- C₂₂H₂₄S₂ (space group P1̄), pressurized to 1.5 GPa: r2SCAN+D3(BJ) theoretical band gap 2.63 eV